Calculated properties

Task: estimate the optB88-vdW//r2SCAN+rVV10 result for the reaction O-H* + HfCl4 → O-HfCl3* + HCl at a full inhibitor layer of trimethoxy(phenyl)silane (bound by SiPh(OMe)3 + H* → SiC8H11O2* + CH4O; 2.1 per nm²) on a-SiO$_{2}$ with an OH site density of 4.1 sites/nm² (1.45 nm² supercell) (remark: not checked against measurements; one patch of a glass that a learned potential made; the slab has a lower form).
Answer: transition-state energy referenced to the reactants at infinite separation -0.73 eV, E$_{a}$ from the adsorbed state 0.65 eV, inhibitor-induced shift in transition-state energy (inhibited minus uninhibited surface, each at its best site) -0.04 eV, reaction energy from the separated reactants to the adsorbed products -0.96 eV and ΔE$_{rxn}$ (separated reactants → separated products) -0.62 eV

Task: estimate the r2SCAN+rVV10 result for the reaction HfCp2Me2 → Hf(C5H5)2Me* + Me* (HfCp2Me2 = bis(cyclopentadienyl)dimethylhafnium) at a full inhibitor layer of ethanol (bound by EtOH → C2H5O* + ½ H2; 6.7 per nm²) on clean tungsten (110) surface (1.48 nm² supercell) (remark: not checked against measurements; its electronic state is in doubt; the inhibitors move aside, over an unknown barrier).
Answer: transition-state energy referenced to the reactants at infinite separation 2.97 eV, E$_{a}$ from the adsorbed state 3.58 eV and inhibitor-induced shift in transition-state energy (inhibited minus uninhibited surface, each at its best site) 5.37 eV

Q: What does rev-vdW-DF2//r2SCAN+rVV10 give for the reaction Mo(cht)(CO)3 → Mo(cht)(CO)2* + CO* (Mo(cht)(CO)3 = tricarbonyl(cycloheptatriene)molybdenum) on bare Ru(0001) (1.01 nm² cell) (remark: r2SCAN+rVV10 missed its lab check on barriers; a higher saddle may lie on the way; a lower path may exist)?
A: The transition-state energy referenced to the reactants at infinite separation is -3.82 eV.

Task: estimate the r2SCAN+rVV10 result for the reaction Si-Si + NH3 → Si-NH2 + H-Si of one molecule with one Si-Si bond in hydrogenated amorphous silicon carbide (SiC:H) with 42% H (modelled as Si40C44H60) (at one 2.21 Å bond picked as typical, with the attacked Si bonded to 1 H, 2 C and 1 Si, and the leaving Si to 3 C and 1 Si at angles of 88°, 100° and 115° to the bond) (remark: barely checked against measurements; the glass is a bond-switching model; other bonds change too; probably about 0.2 eV too low, to judge by coupled cluster on molecules; the attacked bond doesn't fully break).
Answer: relative TS energy ΔE$_{TS}$ (w.r.t. the gas-phase reactant and guest-free glass) 2.88 eV and ΔE‡ relative to the molecule's lowest minimum beside the bond 2.97 eV

Q: What does HSE06-D3(BJ)//r2SCAN+rVV10 give for the reaction N-H* + MoO2Cl2 → N-MoO2Cl* + HCl at a full inhibitor layer of CF3C2H4SH (bound by CF3C2H4SH + NH2* → C3H4SF3* + NH3; 3.4 per nm²) on a-Si$_{3}$N$_{4}$ surface bearing 4.3 NH$_{2}$ groups and 4.3 NH groups per nm² (1.16 nm² supercell) (remark: not checked against measurements; an unconfirmed saddle; its edge-sharing tetrahedra may be unusually reactive; one patch of a glass that a learned potential made; the slab has a lower form)?
A: The transition-state energy referenced to the reactants at infinite separation is 0.78 eV and the E$_{a}$ from the adsorbed state is 1.30 eV.

Q: What does r2SCAN on r2SCAN+rVV10 geometries give for the reaction Ta-O + H2 → Ta-H + H-O of one molecule with one Ta-O bond in amorphous Ta$_{2}$O$_{5}$ network (single reaction site chosen for low E$_{TS}$ and low E$_{product}$, 1.98 Å bond, first shell of attacked Ta: 5 O, of leaving O: 2 Ta, θ(Ta–O–Ta) = 105°) (remark: barely checked against measurements; a learned potential made the glass; other bonds change too; probably about 0.2 eV too low, to judge by coupled cluster on molecules; the search is unsure in glasses with a metal; reducing the cations instead may be far more favourable; the attacked bond doesn't fully break)?
A: The relative TS energy ΔE$_{TS}$ (w.r.t. the gas-phase reactant and guest-free glass) is 0.79 eV and the ΔE‡ relative to the molecule's lowest minimum beside the bond is 0.74 eV.

Task: estimate the HSE06-D3(BJ)//r2SCAN+rVV10 result for the reaction O-H* + Hf(NMe2)4 → O-Hf(NMe2)3* + HNMe2 (Hf(NMe2)4 = tetrakis(dimethylamido)hafnium) at a full inhibitor layer of benzenethiol (bound by PhSH + OH* → C6H5S* + H2O; 4.2 per nm²) on a-HfO$_{2}$ with an OH site density of 6.7 sites/nm² (1.19 nm² supercell) (remark: not checked against measurements; from a constrained structure, not a true saddle; one patch of a glass that a learned potential made).
Answer: transition-state energy referenced to the reactants at infinite separation 2.33 eV, E$_{a}$ from the adsorbed state 3.16 eV and inhibitor-induced shift in transition-state energy (inhibited minus uninhibited surface, each at its best site) 4.39 eV

Task: estimate the r2SCAN on r2SCAN+rVV10 geometries result for the reaction Si-O + HCl → Si-Cl + H-O of one molecule with one Si-O bond in carbon-bridged OSG (SiCOH) with bridging CH$_{2}$:O = 1:3 (model Si$_{32}$C$_{16}$O$_{48}$H$_{32}$) (one typical bond, r = 1.62 Å, θ(Si–O–Si) = 144°, nearest neighbors of attacked Si: 4 O, of leaving O: 2 Si) (remark: barely checked against measurements; the glass is a bond-switching model; probably about 0.2 eV too low, to judge by coupled cluster on molecules; the attacked bond doesn't fully break).
Answer: relative TS energy ΔE$_{TS}$ (w.r.t. the gas-phase reactant and guest-free glass) 1.69 eV and ΔE‡ relative to the molecule's lowest minimum beside the bond 1.79 eV

Task: estimate the rev-vdW-DF2//r2SCAN+rVV10 result for the reaction [C2H3O2]* + MoCl5 → Cl* + [C2H3O2]MoCl4* at a full inhibitor layer of acetic acid (bound by AcOH → C2H3O2* + ½ H2; 5.6 per nm²) on clean (100)-oriented TiN surface (1.78 nm² supercell) (remark: not checked against measurements; from a constrained structure, not a true saddle).
Answer: transition-state energy referenced to the reactants at infinite separation -0.57 eV

Task: estimate the rev-vdW-DF2//r2SCAN+rVV10 result for the reaction Mo(CO)6 → Mo(CO)5* + CO* at a full inhibitor layer of (dimethylamino)trimethylsilane (bound by SiMe3(NMe2) → SiC5H14N* + ½ H2; 2.0 per nm²) on clean molybdenum (110) surface (1.54 nm² supercell) (remark: not checked against measurements; from a constrained structure, not a true saddle; the inhibitors move aside, over an unknown barrier; the top may be a constrained point on the way into the layer).
Answer: transition-state energy referenced to the reactants at infinite separation 0.58 eV and inhibitor-induced shift in transition-state energy (inhibited minus uninhibited surface, each at its best site) 5.21 eV

Task: estimate the r2SCAN+rVV10 result for the reaction [C4H10N]* + Ru(EtCp)2 → EtCp* + [C4H10N]Ru(EtCp) (Ru(EtCp)2 = bis(ethylcyclopentadienyl)ruthenium) at a full inhibitor layer of butylamine (bound by BuNH2 → C4H10N* + ½ H2; 6.1 per nm²) on clean copper (111) surface (1.48 nm² supercell) (remark: not checked against measurements; a surface atom is drawn up, over an unknown barrier; an inhibitor lifts off the surface, over an unknown barrier; from a constrained structure, not a true saddle).
Answer: transition-state energy referenced to the reactants at infinite separation 5.73 eV and E$_{a}$ from the adsorbed state 6.15 eV

Q: What does rev-vdW-DF2 on r2SCAN+rVV10 geometries give for the reaction Hf-O + H2O → Hf-OH + H-O of one molecule with one Hf-O bond in amorphous Hf$_{2}$Si$_{2}$O$_{5}$N$_{2}$ network (at one Hf–O bond (2.02 Å) chosen for its low-lying transition state, where the attacked Hf has 3 O and 2 N neighbors and the leaving O has 3 Hf, at 122° and 133° to the bond) (remark: barely checked against measurements; a learned potential made the glass; other bonds change too; probably about 0.2 eV too low, to judge by coupled cluster on molecules; the search is unsure in glasses with a metal; the attacked bond doesn't fully break)?
A: The relative TS energy ΔE$_{TS}$ (w.r.t. the gas-phase reactant and guest-free glass) is -0.71 eV and the ΔE‡ relative to the molecule's lowest minimum beside the bond is 0.92 eV.

Task: estimate the HSE06-D3(BJ)//r2SCAN+rVV10 result for the reaction WF6 → WF5* + F* at a full inhibitor layer of acetic acid (bound by AcOH + OH* → C2H3O2* + H2O; 5.4 per nm²), less one molecule per cell, on a-Al$_{2}$O$_{3}$ with an OH site density of 7.2 sites/nm² (1.11 nm² supercell) (remark: not checked against measurements; a higher saddle may lie on the way; a surface atom is drawn up, over an unknown barrier; one patch of a glass that a learned potential made; the reference layer relaxed to a lower form; the slab has a lower form; the top may be a constrained point on the way into the layer).
Answer: transition-state energy referenced to the reactants at infinite separation 2.14 eV and inhibitor-induced shift in transition-state energy (inhibited minus uninhibited surface, each at its best site) 3.64 eV

Task: estimate the PBE0-D3(BJ) on r2SCAN+rVV10 geometries result for the reaction Si-O + H2O → Si-OH + H-O of one molecule with one Si-O bond in porous OSG (SiCOH) network of composition Si$_{27}$C$_{18}$O$_{45}$H$_{54}$ with three Si atoms for every two methyl groups (average of 3 typical bonds) (remark: barely checked against measurements; the glass is a bond-switching model; probably about 0.2 eV too low, to judge by coupled cluster on molecules).
Answer: relative TS energy ΔE$_{TS}$ (w.r.t. the gas-phase reactant and guest-free glass) 1.46 eV and ΔE‡ relative to the molecule's lowest minimum beside the bond 1.79 eV

Task: estimate the r2SCAN+rVV10 result for the reaction Si-Si + HF → Si-F + H-Si of one molecule with one Si-Si bond in a-SiOₓ (x = 1.75, Si$_{40}$O$_{70}$ model) (lowest among the bonds of this kind examined) (remark: barely checked against measurements; the glass is a bond-switching model; probably about 0.2 eV too low, to judge by coupled cluster on molecules; a higher saddle may lie on the way).
Answer: relative TS energy ΔE$_{TS}$ (w.r.t. the gas-phase reactant and guest-free glass) 0.98 eV

Task: estimate the rev-vdW-DF2 on r2SCAN+rVV10 geometries result for the reaction Si-N + HCl → Si-Cl + H-N of one molecule with one Si-N bond in amorphous SiCN:H with a hydrogen content of 39 at.% (simulation cell Si$_{36}$N$_{22}$C$_{28}$H$_{54}$) (attack at Si bearing 3 N and 1 C, one 1.77 Å bond chosen as representative, leaving N attached to 3 Si with its other bonds 118° and 122° from it) (remark: barely checked against measurements; the glass is a bond-switching model; probably about 0.2 eV too low, to judge by coupled cluster on molecules; the highest of 2 saddles).
Answer: relative TS energy ΔE$_{TS}$ (w.r.t. the gas-phase reactant and guest-free glass) 0.27 eV

Q: What does optB88-vdW//r2SCAN+rVV10 give for the reaction O-H* + Ru(EtCp)2 → O-Ru(EtCp)* + EtCpH (Ru(EtCp)2 = bis(ethylcyclopentadienyl)ruthenium) at a full inhibitor layer of acetylacetone (enol) (bound by Hacac + OH* → C5H7O2* + H2O; 2.0 per nm²) on a-TiO$_{2}$ with an OH site density of 4.1 sites/nm² (1.46 nm² supercell) (remark: not checked against measurements; from a constrained structure, not a true saddle; one patch of a glass that a learned potential made)?
A: The transition-state energy referenced to the reactants at infinite separation is 1.41 eV, the E$_{a}$ from the adsorbed state is 2.84 eV and the inhibitor-induced shift in transition-state energy (inhibited minus uninhibited surface, each at its best site) is 1.38 eV.